At the r²SCAN level, CaZnO2 (No. 65) shows a formation energy per atom of -2.30 eV atom⁻¹.

According to PBE, MoNbCN (No. 160) has a formation energy per atom of -0.46 eV atom⁻¹.